Relaxed structures from a DFT study of these cases:
- an N vacancy with added H near the interface of h-BN on monolayer WSe2
- an N vacancy near the interface of h-BN on monolayer WSe2

They can include metastable forms and reference structures, such as a clean host or a free molecule. Learned potentials proposed many of the starting structures, and made any amorphous part.

A periodic cell (B84HN83Se32W16, charge -4), relaxed in r2SCAN+rVV10:
216
Lattice="13.1978 0 0 0 11.4296 0 0 0 16.7688" pbc="T T T"
Se 1.801 1.757 1.353
Se 5.146 7.531 1.428
Se 11.695 7.548 1.38
Se 8.418 1.812 1.542
Se 5.085 1.78 1.569
Se 11.711 1.799 1.577
Se 6.739 4.641 1.567
Se 0.208 4.679 1.632
Se 3.405 4.68 1.618
Se 10.059 4.679 1.591
Se 1.785 7.473 1.616
Se 8.414 7.464 1.629
Se 0.125 10.38 1.61
Se 3.453 10.383 1.596
Se 6.745 10.362 1.583
Se 10.057 10.361 1.591
W 0.281 0.95 3.227
W 3.32 0.937 3.222
W 6.791 0.859 3.225
W 10.032 0.857 3.232
W 1.821 3.429 3.223
W 5.092 3.696 3.22
W 8.38 3.682 3.233
W 11.706 3.703 3.235
W 6.635 6.56 3.232
W 10.238 6.637 3.243
W 3.611 6.68 3.226
W 13.145 6.689 3.238
W 5.115 9.306 3.226
W 11.664 9.269 3.242
W 1.796 9.402 3.228
W 8.395 9.418 3.236
Se 0.218 4.674 4.83
Se 3.407 4.678 4.825
Se 1.792 7.476 4.845
Se 5.083 1.783 4.874
Se 8.411 1.807 4.916
Se 11.715 1.793 4.883
Se 6.729 4.637 4.886
Se 10.055 4.673 4.887
Se 8.409 7.467 4.852
Se 0.134 10.385 4.854
Se 3.455 10.387 4.853
Se 6.737 10.366 4.875
Se 10.053 10.365 4.883
Se 5.14 7.534 5.026
Se 1.807 1.758 5.092
Se 11.699 7.542 5.11
B 10.237 4.055 8.088
B 8.26 4.727 8.107
B 8.537 2.33 8.213
N 9.934 2.651 8.195
N 7.63 3.437 8.202
N 11.712 4.341 8.216
N 7.284 5.858 8.23
N 3.843 0.204 8.349
N 10.438 0.217 8.315
B 6.658 0.726 8.331
B 0.063 0.779 8.349
N 8.071 0.988 8.315
B 4.305 1.569 8.326
B 10.898 1.582 8.262
N 5.726 1.827 8.342
N 12.303 1.869 8.318
B 1.928 2.406 8.322
N 3.359 2.665 8.327
B 6.21 3.184 8.259
B 12.715 3.249 8.258
N 0.962 3.497 8.309
B 3.85 4.019 8.288
N 5.282 4.278 8.27
B 1.47 4.844 8.293
N 2.9 5.104 8.327
B 5.818 5.617 8.259
B 12.285 5.67 8.345
N 0.521 5.928 8.32
B 3.405 6.452 8.329
N 4.841 6.703 8.339
B 1.022 7.283 8.324
B 7.671 7.252 8.346
B 5.285 8.073 8.309
N 6.702 8.336 8.333
N 0.091 8.387 8.337
B 2.911 8.907 8.325
N 4.33 9.166 8.333
B 0.553 9.749 8.328
B 7.152 9.706 8.325
N 1.969 10.008 8.341
N 8.563 9.994 8.317
B 4.784 10.533 8.332
B 11.392 10.568 8.34
B 9.029 11.349 8.298
B 2.426 11.374 8.345
N 1.477 1.039 8.39
N 2.45 7.543 8.354
B 11.875 8.124 8.38
B 9.52 8.924 8.371
N 10.929 9.21 8.391
N 6.198 10.795 8.361
N 12.803 10.843 8.366
N 11.401 6.778 8.541
N 9.059 7.573 8.516
B 10.023 6.576 8.873
H 9.731 5.737 9.652
N 2.477 0.063 11.588
N 9.076 0.064 11.621
B 3.891 0.335 11.586
B 10.49 0.337 11.623
N 0.119 0.881 11.597
N 6.719 0.879 11.597
B 1.534 1.152 11.588
B 8.133 1.153 11.61
N 4.363 1.696 11.581
N 10.96 1.698 11.617
B 5.777 1.969 11.589
B 12.374 1.97 11.611
N 2.005 2.514 11.583
N 8.605 2.514 11.627
B 3.419 2.785 11.58
N 6.249 3.33 11.602
N 12.845 3.331 11.623
B 1.062 3.602 11.602
B 7.664 3.604 11.647
N 3.892 4.146 11.583
B 5.306 4.418 11.602
N 1.533 4.963 11.606
B 2.948 5.234 11.593
N 5.779 5.778 11.625
B 0.589 6.051 11.648
N 3.42 6.594 11.597
B 4.835 6.866 11.611
N 1.062 7.411 11.633
B 2.476 7.683 11.606
N 5.306 8.227 11.616
N 2.948 9.043 11.598
B 4.363 9.315 11.601
N 0.591 9.861 11.617
N 7.191 9.86 11.637
B 2.005 10.132 11.599
N 4.834 10.676 11.596
N 11.432 10.678 11.638
B 6.248 10.948 11.607
B 12.846 10.95 11.616
B 10.018 2.788 11.652
N 10.489 4.148 11.72
B 11.903 4.42 11.69
N 8.135 4.963 11.719
N 12.374 5.78 11.713
B 7.192 6.051 11.691
N 7.663 7.411 11.716
N 11.904 8.23 11.716
B 0.119 8.5 11.653
B 6.721 8.498 11.654
N 9.548 9.046 11.717
B 10.962 9.318 11.695
B 8.605 10.132 11.656
B 9.549 5.24 11.784
B 11.432 6.869 11.785
B 9.078 7.684 11.786
N 10.021 6.602 11.884
B 2.482 0.06 14.85
B 0.127 0.876 14.844
N 1.54 1.147 14.789
N 5.784 1.966 14.849
N 4.84 6.862 14.842
B 9.082 0.06 14.917
N 3.897 0.333 14.853
N 10.496 0.333 14.908
B 6.725 0.877 14.873
N 8.139 1.147 14.874
B 4.369 1.694 14.866
B 10.97 1.693 14.915
N 12.383 1.965 14.859
B 2.011 2.507 14.852
B 8.611 2.508 14.921
N 3.426 2.781 14.851
N 10.025 2.781 14.92
B 6.254 3.325 14.898
B 12.854 3.325 14.898
N 1.07 3.597 14.865
N 7.669 3.597 14.913
B 3.896 4.142 14.88
B 10.496 4.142 14.938
N 5.311 4.414 14.883
N 11.91 4.413 14.915
B 1.541 4.958 14.891
B 8.14 4.959 14.938
N 2.954 5.231 14.85
N 9.552 5.231 14.917
B 5.782 5.775 14.899
B 12.382 5.774 14.916
N 0.598 6.047 14.899
N 7.196 6.048 14.922
B 3.426 6.591 14.861
B 10.026 6.591 14.916
N 11.439 6.861 14.876
B 1.071 7.408 14.906
B 7.669 7.409 14.938
N 2.485 7.68 14.858
N 9.084 7.681 14.917
B 5.311 8.223 14.895
B 11.911 8.222 14.92
N 0.127 8.496 14.898
N 6.726 8.496 14.907
B 2.955 9.04 14.882
B 9.555 9.04 14.935
N 4.37 9.312 14.872
N 10.969 9.312 14.913
B 0.597 9.857 14.891
B 7.196 9.857 14.916
N 2.012 10.129 14.863
N 8.61 10.129 14.919
B 4.839 10.674 14.881
B 11.44 10.673 14.911
N 6.253 10.946 14.865
N 12.852 10.946 14.856

A periodic cell (B84HN83Se32W16), relaxed in r2SCAN+rVV10:
216
Lattice="13.1978 0 0 0 11.4296 0 0 0 16.7688" pbc="T T T"
Se 0.407 0.782 1.563
Se 3.702 0.786 1.575
Se 6.998 0.789 1.573
Se 10.296 0.785 1.566
Se 2.065 3.648 1.567
Se 5.351 3.646 1.574
Se 8.652 3.647 1.569
Se 11.951 3.643 1.562
Se 0.401 6.502 1.572
Se 3.703 6.505 1.579
Se 6.996 6.502 1.577
Se 10.298 6.506 1.567
Se 2.055 9.355 1.574
Se 5.354 9.358 1.579
Se 8.643 9.361 1.568
Se 11.959 9.36 1.565
W 0.414 2.688 3.22
W 3.705 2.692 3.239
W 7.003 2.694 3.236
W 10.301 2.689 3.228
W 2.053 5.55 3.239
W 5.35 5.549 3.244
W 11.948 5.55 3.232
W 8.651 5.552 3.237
W 0.404 8.406 3.237
W 3.704 8.408 3.244
W 7.003 8.407 3.242
W 10.302 8.417 3.225
W 2.052 11.261 3.236
W 5.353 11.265 3.241
W 8.649 11.264 3.236
W 11.953 11.266 3.23
Se 0.402 0.79 4.896
Se 3.698 0.786 4.904
Se 7.003 0.791 4.904
Se 10.301 0.788 4.897
Se 2.053 3.641 4.9
Se 5.353 3.641 4.907
Se 8.654 3.641 4.897
Se 11.963 3.63 4.874
Se 0.396 6.5 4.902
Se 3.699 6.502 4.908
Se 7.002 6.501 4.908
Se 10.299 6.524 4.887
Se 2.049 9.358 4.906
Se 5.356 9.36 4.908
Se 8.655 9.36 4.903
Se 11.952 9.363 4.898
H 10.444 4.879 6.883
B 10.984 4.266 7.75
N 10.447 2.996 8.153
N 12.315 4.617 8.171
B 11.372 1.91 8.316
N 12.785 2.181 8.321
B 9.039 2.797 8.308
B 0.058 3.543 8.324
B 12.725 5.977 8.324
B 2.873 0.302 8.383
B 9.469 0.322 8.388
N 4.293 0.601 8.396
N 10.887 0.559 8.412
B 0.521 1.096 8.364
B 7.129 1.162 8.386
N 1.935 1.386 8.374
N 8.543 1.433 8.37
B 4.786 1.968 8.384
N 6.212 2.27 8.383
B 2.412 2.75 8.39
N 3.829 3.04 8.379
B 6.715 3.643 8.408
N 1.465 3.831 8.412
N 8.167 3.959 8.426
B 4.298 4.402 8.388
N 5.723 4.689 8.404
B 1.917 5.197 8.397
N 3.338 5.479 8.389
B 6.173 6.049 8.409
N 0.95 6.272 8.397
B 3.8 6.843 8.379
N 11.701 7.009 8.423
N 5.216 7.129 8.378
B 1.425 7.631 8.391
B 8.012 7.707 8.432
N 2.845 7.922 8.379
N 9.426 7.929 8.447
B 12.224 8.397 8.416
B 5.673 8.495 8.383
N 0.458 8.697 8.383
N 7.082 8.784 8.383
B 3.321 9.286 8.384
B 9.918 9.286 8.424
N 11.329 9.527 8.435
N 4.735 9.579 8.394
B 0.957 10.067 8.382
B 7.571 10.139 8.387
N 2.378 10.367 8.38
N 8.987 10.391 8.396
B 5.225 10.941 8.395
B 11.817 10.89 8.417
N 0.033 11.164 8.388
N 6.639 11.23 8.39
B 8.649 5.37 8.502
N 7.587 6.339 8.459
B 10.233 6.738 8.496
N 2.863 0.322 11.639
N 9.462 0.322 11.639
B 4.277 0.594 11.643
B 10.876 0.594 11.63
N 0.506 1.138 11.626
N 7.105 1.139 11.643
B 1.92 1.41 11.632
B 8.52 1.411 11.636
N 4.749 1.955 11.643
N 11.347 1.955 11.613
B 6.163 2.227 11.644
B 12.761 2.227 11.614
N 2.392 2.771 11.633
N 8.991 2.771 11.628
B 3.806 3.043 11.642
B 10.405 3.044 11.614
N 0.035 3.587 11.611
N 6.634 3.588 11.646
B 1.449 3.86 11.626
B 8.049 3.86 11.641
N 4.277 4.404 11.646
N 10.876 4.404 11.612
B 12.289 4.676 11.614
N 1.92 5.22 11.634
B 3.334 5.492 11.644
B 9.934 5.492 11.636
N 12.761 6.036 11.629
B 0.977 6.308 11.635
N 3.806 6.853 11.649
B 11.819 7.125 11.643
N 1.449 7.669 11.642
B 2.863 7.941 11.646
N 12.29 8.486 11.648
B 0.506 8.758 11.644
N 3.334 9.302 11.646
B 4.748 9.575 11.649
B 11.348 9.574 11.65
N 0.978 10.118 11.641
B 2.392 10.391 11.642
N 5.22 10.935 11.646
N 11.819 10.935 11.639
B 0.035 11.207 11.635
B 6.634 11.208 11.648
B 5.691 4.676 11.651
N 8.519 5.221 11.651
N 6.162 6.037 11.657
B 7.577 6.309 11.659
N 10.404 6.854 11.653
B 5.22 7.125 11.654
N 8.048 7.67 11.661
B 9.462 7.942 11.66
N 5.691 8.486 11.654
B 7.105 8.758 11.658
N 9.933 9.303 11.657
N 7.577 10.119 11.653
B 8.991 10.391 11.651
B 2.868 0.32 14.898
B 9.467 0.32 14.896
N 4.282 0.591 14.886
N 10.881 0.591 14.877
B 0.51 1.135 14.9
B 7.109 1.135 14.91
N 1.924 1.408 14.906
N 8.523 1.408 14.909
B 4.753 1.952 14.907
B 11.351 1.952 14.896
N 6.167 2.224 14.913
N 12.765 2.224 14.9
B 2.395 2.769 14.901
B 8.994 2.769 14.901
N 3.809 3.041 14.917
N 10.409 3.041 14.908
B 0.039 3.585 14.889
B 6.638 3.585 14.901
N 1.452 3.857 14.878
N 8.051 3.857 14.883
B 4.281 4.401 14.911
B 10.88 4.401 14.9
N 5.695 4.675 14.906
N 12.294 4.675 14.892
B 1.924 5.218 14.884
B 8.523 5.217 14.888
N 3.338 5.489 14.902
N 9.937 5.489 14.897
B 6.167 6.035 14.905
B 12.766 6.035 14.893
N 0.982 6.306 14.881
N 7.582 6.306 14.891
B 10.409 6.85 14.908
B 3.81 6.85 14.913
N 5.224 7.123 14.919
N 11.823 7.123 14.91
B 1.453 7.667 14.906
B 8.052 7.667 14.913
N 2.867 7.939 14.915
N 9.466 7.939 14.916
B 5.694 8.484 14.913
B 12.293 8.484 14.904
N 0.51 8.755 14.917
N 7.109 8.755 14.925
B 3.338 9.3 14.903
B 9.937 9.3 14.901
N 4.752 9.572 14.891
N 11.351 9.572 14.884
B 0.982 10.116 14.907
B 7.581 10.116 14.914
N 2.396 10.389 14.903
N 8.995 10.389 14.904
B 5.224 10.932 14.891
B 11.822 10.932 14.882
N 0.039 11.204 14.894
N 6.638 11.204 14.904

A periodic cell (B84HN83Se32W16, charge +2), relaxed in r2SCAN+rVV10:
216
Lattice="13.1978 0 0 0 11.4296 0 0 0 16.7688" pbc="T T T"
Se 1.356 2.198 1.579
Se 4.66 2.197 1.579
Se 7.958 2.203 1.587
Se 11.256 2.201 1.587
Se 3.007 5.052 1.579
Se 6.31 5.053 1.587
Se 9.606 5.055 1.598
Se 12.9 5.053 1.586
Se 1.357 7.909 1.578
Se 4.659 7.912 1.579
Se 7.962 7.91 1.587
Se 11.252 7.911 1.587
Se 3.007 10.769 1.576
Se 6.308 10.77 1.58
Se 9.605 10.772 1.583
Se 12.904 10.77 1.58
W 3.008 1.244 3.243
W 6.307 1.245 3.247
W 12.909 1.244 3.247
W 1.359 4.101 3.247
W 4.656 4.1 3.247
W 3.009 6.959 3.243
W 6.307 6.961 3.249
W 12.908 6.96 3.249
W 1.359 9.816 3.243
W 4.656 9.817 3.243
W 7.957 9.819 3.249
W 11.256 9.819 3.248
W 9.607 1.246 3.251
W 7.956 4.103 3.26
W 11.257 4.102 3.261
W 9.608 6.961 3.261
Se 1.361 2.197 4.909
Se 4.655 2.194 4.909
Se 7.953 2.193 4.915
Se 11.261 2.19 4.915
Se 3.007 5.055 4.908
Se 6.298 5.056 4.913
Se 9.606 5.055 4.936
Se 12.912 5.056 4.914
Se 1.363 7.913 4.908
Se 4.653 7.915 4.908
Se 7.953 7.916 4.915
Se 11.262 7.918 4.914
Se 3.006 10.769 4.907
Se 6.302 10.769 4.909
Se 9.605 10.769 4.912
Se 12.91 10.768 4.908
B 8.719 2.324 8.348
B 6.317 3.151 8.347
N 7.781 3.424 8.338
N 12.028 4.275 8.35
B 7.99 4.757 8.342
B 5.842 5.623 8.349
N 7.302 5.916 8.341
B 7.764 7.285 8.348
N 9.189 7.508 8.346
N 4.007 0.177 8.364
N 10.608 0.185 8.355
B 0.245 0.718 8.373
B 6.831 0.715 8.372
N 1.651 0.994 8.364
N 8.253 0.991 8.358
B 4.467 1.532 8.36
B 11.096 1.526 8.35
N 5.89 1.804 8.356
N 12.493 1.815 8.354
B 2.124 2.349 8.361
N 3.533 2.626 8.365
N 10.122 2.645 8.351
B 12.99 3.156 8.35
N 1.182 3.446 8.358
B 10.713 3.892 8.361
B 3.99 3.983 8.375
N 5.415 4.258 8.355
B 1.659 4.803 8.373
N 3.064 5.077 8.397
H 9.778 5.102 8.387
B 12.529 5.63 8.353
N 0.716 5.897 8.359
B 3.524 6.439 8.374
B 10.199 6.568 8.359
N 4.943 6.714 8.359
N 11.563 6.702 8.352
B 1.188 7.263 8.358
N 2.594 7.529 8.361
B 5.411 8.078 8.359
B 12.04 8.098 8.353
N 0.239 8.346 8.361
N 6.835 8.347 8.362
B 3.064 8.891 8.36
B 9.675 8.909 8.351
N 4.479 9.162 8.363
N 11.08 9.161 8.354
B 0.714 9.71 8.376
B 7.305 9.713 8.376
N 2.122 9.976 8.365
N 8.724 9.972 8.359
B 4.948 10.521 8.376
B 11.559 10.528 8.37
N 6.367 10.792 8.398
N 12.964 10.794 8.395
B 2.594 11.334 8.363
B 9.199 11.331 8.356
N 8.247 4.809 11.544
B 4.004 0.183 11.643
B 10.604 0.181 11.625
N 0.234 0.728 11.628
N 6.833 0.727 11.619
B 1.649 0.999 11.642
B 8.245 0.997 11.619
N 4.477 1.544 11.631
N 11.075 1.543 11.602
B 5.889 1.814 11.629
B 12.491 1.815 11.624
N 2.12 2.361 11.632
N 8.718 2.36 11.583
B 3.534 2.632 11.639
B 10.133 2.628 11.595
N 6.362 3.176 11.6
N 12.961 3.177 11.606
B 1.179 3.449 11.631
B 7.774 3.446 11.593
N 4.006 3.993 11.625
N 10.604 3.992 11.551
B 5.417 4.265 11.621
B 12.022 4.264 11.598
N 1.649 4.81 11.623
B 3.063 5.082 11.636
B 9.662 5.081 11.569
N 5.891 5.626 11.6
N 12.49 5.626 11.589
B 0.709 5.899 11.625
B 7.301 5.9 11.593
N 3.534 6.443 11.628
N 10.133 6.442 11.552
B 4.946 6.716 11.629
B 11.55 6.716 11.598
N 1.177 7.259 11.624
N 7.776 7.258 11.584
B 2.592 7.532 11.639
B 9.189 7.533 11.595
N 5.419 8.075 11.621
N 12.018 8.074 11.606
B 0.236 8.348 11.632
B 6.83 8.349 11.622
N 3.062 8.892 11.636
N 9.661 8.89 11.602
B 4.475 9.165 11.64
B 11.076 9.164 11.622
N 0.705 9.708 11.632
N 7.304 9.707 11.618
B 2.12 9.981 11.644
B 8.717 9.98 11.624
N 4.947 10.524 11.633
N 11.546 10.524 11.621
B 6.36 10.796 11.635
B 12.962 10.796 11.637
N 2.591 11.341 11.638
N 9.189 11.34 11.614
N 9.664 5.079 14.839
N 4.008 0.18 14.903
N 10.607 0.181 14.889
B 0.237 0.723 14.889
B 6.836 0.724 14.884
N 1.651 0.996 14.9
N 8.25 0.996 14.886
B 4.479 1.541 14.903
B 11.078 1.541 14.891
N 5.894 1.813 14.896
N 12.492 1.813 14.894
B 2.122 2.357 14.903
B 8.721 2.357 14.885
N 3.536 2.629 14.897
N 10.135 2.63 14.876
B 6.364 3.173 14.895
B 12.963 3.173 14.898
N 1.179 3.446 14.898
N 7.778 3.446 14.88
B 4.007 3.99 14.886
B 10.606 3.99 14.868
N 5.421 4.261 14.889
N 12.02 4.262 14.881
B 1.651 4.806 14.888
B 8.25 4.807 14.869
N 3.065 5.078 14.864
B 5.893 5.622 14.891
B 12.492 5.622 14.889
N 0.708 5.895 14.893
N 7.307 5.895 14.878
B 3.536 6.438 14.889
B 10.136 6.439 14.87
N 4.95 6.71 14.892
N 11.549 6.711 14.879
B 1.18 7.256 14.901
B 7.778 7.256 14.887
N 2.594 7.527 14.903
N 9.193 7.527 14.881
B 5.421 8.072 14.898
B 12.021 8.072 14.892
N 0.236 8.344 14.893
N 6.835 8.344 14.887
B 3.065 8.888 14.91
B 9.664 8.889 14.893
N 4.479 9.161 14.903
N 11.078 9.161 14.891
B 0.708 9.705 14.89
B 7.306 9.705 14.882
N 2.122 9.976 14.904
N 8.721 9.976 14.888
B 4.951 10.521 14.893
B 11.55 10.522 14.885
N 6.364 10.793 14.863
N 12.963 10.793 14.865
B 2.594 11.337 14.907
B 9.193 11.337 14.892

A periodic cell (B84HN83Se32W16), relaxed in r2SCAN+rVV10:
216
Lattice="13.1978 0 0 0 11.4296 0 0 0 16.7688" pbc="T T T"
Se 1.83 1.935 1.556
Se 5.13 1.929 1.554
Se 8.432 1.936 1.562
Se 11.726 1.931 1.562
Se 0.179 4.79 1.56
Se 3.485 4.79 1.554
Se 6.784 4.791 1.56
Se 10.085 4.792 1.567
Se 1.827 7.644 1.56
Se 5.133 7.65 1.56
Se 8.43 7.646 1.569
Se 11.728 7.651 1.569
Se 0.183 10.502 1.562
Se 3.482 10.502 1.555
Se 6.789 10.501 1.561
Se 10.081 10.501 1.566
W 0.184 0.98 3.223
W 3.48 0.978 3.219
W 6.781 0.98 3.222
W 10.08 0.978 3.227
W 1.834 3.839 3.22
W 5.133 3.834 3.218
W 8.434 3.839 3.228
W 11.732 3.836 3.228
W 0.181 6.694 3.228
W 3.483 6.695 3.222
W 6.78 6.694 3.229
W 10.082 6.696 3.234
W 8.433 9.55 3.232
W 1.835 9.55 3.223
W 5.134 9.554 3.223
W 11.733 9.553 3.233
Se 1.833 1.935 4.884
Se 5.127 1.931 4.884
Se 8.428 1.933 4.888
Se 11.73 1.929 4.889
Se 0.186 4.787 4.891
Se 3.487 4.788 4.883
Se 6.776 4.785 4.886
Se 10.084 4.79 4.895
Se 1.832 7.646 4.889
Se 8.428 7.645 4.901
Se 11.731 7.648 4.9
Se 5.128 7.651 4.888
Se 0.19 10.505 4.891
Se 3.482 10.505 4.888
Se 6.782 10.506 4.891
Se 10.081 10.504 4.897
B 10.241 4.021 8.119
B 8.257 4.696 8.124
B 8.537 2.299 8.235
N 9.935 2.62 8.209
N 7.629 3.406 8.203
N 11.714 4.307 8.205
N 7.284 5.826 8.223
N 3.843 0.171 8.325
N 10.438 0.185 8.32
B 0.063 0.745 8.326
B 6.658 0.694 8.335
N 1.478 1.007 8.318
N 8.072 0.958 8.309
B 4.306 1.536 8.321
B 10.898 1.549 8.284
N 5.726 1.795 8.33
N 12.303 1.835 8.303
B 1.929 2.374 8.298
N 3.359 2.632 8.297
B 6.209 3.152 8.267
B 12.716 3.214 8.257
N 0.963 3.464 8.278
B 3.851 3.987 8.288
N 5.282 4.246 8.255
B 1.471 4.811 8.292
N 2.901 5.071 8.31
B 5.818 5.585 8.254
B 12.287 5.638 8.335
N 0.522 5.895 8.303
B 3.405 6.42 8.318
N 4.841 6.672 8.299
B 1.023 7.25 8.319
N 2.449 7.51 8.332
B 5.286 8.042 8.301
N 6.702 8.304 8.313
N 0.09 8.353 8.306
B 2.912 8.874 8.314
N 4.33 9.134 8.307
B 0.553 9.716 8.317
B 7.152 9.675 8.329
N 1.969 9.975 8.307
N 8.563 9.962 8.308
B 4.786 10.501 8.329
B 11.392 10.535 8.344
N 12.804 10.809 8.344
B 2.427 11.341 8.316
B 9.029 11.318 8.31
B 7.671 7.221 8.352
B 11.875 8.093 8.369
B 9.519 8.892 8.373
N 10.929 9.178 8.37
N 6.199 10.763 8.351
N 11.399 6.745 8.49
N 9.058 7.54 8.504
B 10.027 6.544 8.86
H 9.753 5.713 9.653
N 2.465 0.021 11.583
N 9.065 0.021 11.625
B 3.88 0.293 11.583
B 10.479 0.294 11.627
N 0.108 0.838 11.596
N 6.708 0.837 11.597
B 1.522 1.11 11.585
B 8.122 1.11 11.614
N 4.351 1.654 11.578
N 10.949 1.656 11.622
B 5.766 1.926 11.589
B 12.363 1.927 11.614
N 1.994 2.471 11.581
N 8.594 2.471 11.633
B 3.408 2.742 11.578
N 6.238 3.287 11.603
N 12.834 3.289 11.626
B 1.05 3.56 11.603
N 3.881 4.103 11.58
B 5.295 4.375 11.601
N 1.522 4.92 11.605
B 2.937 5.192 11.59
N 5.768 5.736 11.624
B 0.578 6.008 11.649
N 3.409 6.552 11.593
B 4.824 6.824 11.608
N 1.051 7.368 11.632
B 2.465 7.64 11.603
N 5.296 8.184 11.614
N 2.937 9.001 11.593
B 4.352 9.272 11.597
N 0.58 9.818 11.615
N 7.18 9.817 11.638
B 1.994 10.089 11.595
N 4.823 10.633 11.593
N 11.421 10.635 11.641
B 6.237 10.905 11.606
B 12.835 10.907 11.617
B 10.007 2.745 11.66
B 7.652 3.561 11.652
N 10.478 4.105 11.733
B 11.891 4.377 11.697
N 8.124 4.92 11.728
N 12.363 5.737 11.719
B 7.181 6.008 11.695
N 7.652 7.368 11.721
N 11.893 8.186 11.721
B 0.108 8.457 11.654
B 6.71 8.456 11.655
N 9.537 9.002 11.724
B 10.95 9.275 11.7
B 8.594 10.089 11.659
B 9.538 5.196 11.799
B 11.421 6.826 11.792
B 9.066 7.642 11.793
N 10.009 6.558 11.898
B 2.468 0.019 14.873
B 9.067 0.019 14.915
N 3.883 0.292 14.871
N 10.482 0.291 14.914
B 0.112 0.835 14.867
B 6.71 0.835 14.87
N 1.525 1.106 14.86
N 8.124 1.106 14.891
B 4.355 1.652 14.866
B 10.954 1.652 14.907
N 5.769 1.924 14.859
N 12.368 1.924 14.878
B 1.997 2.467 14.875
B 8.596 2.467 14.916
N 3.411 2.74 14.875
N 10.01 2.74 14.931
B 6.239 3.284 14.894
B 12.838 3.284 14.905
N 1.055 3.556 14.895
N 7.653 3.556 14.922
B 3.882 4.101 14.876
B 10.481 4.101 14.938
N 5.296 4.372 14.897
N 11.896 4.372 14.941
B 1.526 4.917 14.89
B 8.124 4.917 14.933
N 2.939 5.19 14.861
N 9.538 5.189 14.935
B 5.768 5.734 14.905
B 12.367 5.733 14.937
N 0.584 6.006 14.916
N 7.182 6.007 14.932
B 3.411 6.55 14.865
B 10.01 6.55 14.936
N 4.825 6.821 14.88
N 11.425 6.821 14.944
B 1.056 7.367 14.902
B 7.654 7.367 14.933
N 2.47 7.639 14.868
N 9.068 7.639 14.936
B 5.297 8.182 14.898
B 11.896 8.182 14.939
N 0.112 8.455 14.923
N 6.71 8.455 14.924
B 2.94 8.999 14.881
B 9.539 8.999 14.941
N 4.354 9.271 14.888
N 10.954 9.271 14.942
B 0.583 9.816 14.896
B 7.181 9.816 14.91
N 1.997 10.088 14.888
N 8.595 10.088 14.933
B 4.825 10.632 14.876
B 11.424 10.632 14.912
N 6.239 10.905 14.87
N 12.837 10.904 14.877
